Calculated properties

Within r2SCAN meta-GGA, Tc<sub>3</sub>Si [Immm, no. 71] is found to have a G of 128 GPa and an E-modulus of 336 GPa.
A (0 0 1) slab of BaCu<sub>3</sub>O<sub>4</sub> [Cmmm, no. 65] was studied in RPBE (remark: on (001), next to Ba, Cu and O), where its DFT-RPBE H<sub>2</sub> dissociation barrier starting from the gas-phase molecule equals 0.79 eV and its RPBE energy of the H<sub>2</sub> dissociation transition state relative to the gas-phase molecule and clean surface equals 0.79 eV.